DFT results

silicon adatom on molybdenum (110)
functional: r²SCAN+rVV10
nearest-neighbor Mo distance at the lowest-energy site: 2.42 Å
adatom height at the lowest-energy site, relative to the outermost atom of the clean surface: 1.77 Å
atoms-in-molecules (AIM) charge at the lowest-energy site: -0.37 e
magnitude of the adatom's Hirshfeld magnetic moment (spin only) at the lowest-energy site: 0.00 μ_B